Simulation summary

According to optB88-vdW, Ti2NbWCo2 in I4/mmm (remark: doubtful: it includes the strain energy of another functional's geometry) has an energy of mixing from Ti3WCo2 and Nb3WCo2 in the P4/mmm structure of -18.37 meV/atom.